Calculated properties

ordered ZnGePSb0.5As0.5 [P1, no. 1]; WC (remark: doubtful); average electron effective mass: 0.05 m_0
Na1 Nb1 Se4 Tl2 [I-42m, no. 121]; PBEsol (remark: doubtful); average electron effective mass: 0.84 m_0
Pb1 S2 Se2 Si1 [C2, no. 5]; SCAN+rVV10; average electron effective mass: 0.44 m_0
Au3 Se2 Ta1 Te2 [Cmm2, no. 35]; HSE06; average electron effective mass: 0.32 m_0